* InGaZnO$_{4}$ with an amorphous structure, O atom (bonded to 1 In and 3 Ga; 3.15 Å from the defect) at an O vacancy holding one H (charge +1; as H on metal; the missing O was bonded to 2 In, 1 Ga and 1 Zn; nearest metals In at 2.0 Å, Zn at 2.1 Å, Ga at 2.2 Å, In at 2.8 Å and Zn at 3.2 Å): LAK on r2SCAN geometries (remark: such values missed their lab check; a learned potential made the glass) quadrupole coupling C_Q of ¹⁷O -2.65 MHz